free-standing Hf0.5Zr0.5O2 slab (parent phase: tetragonal P42/nmc, orientation: (001), cation layers: 6), clean film at a biaxial strain of +1.5%, Hf planes alternating with Zr planes, indexed to a 3.6 × 3.6 × 5.2 Å bulk cell
functional: one-shot HSE06 on r²SCAN+rVV10 orbitals and geometries
remark: not checked against measurements
parent-crystal energy at the film's strain, referenced to the bulk monoclinic P21/c phase at zero strain: 157.1 meV per cation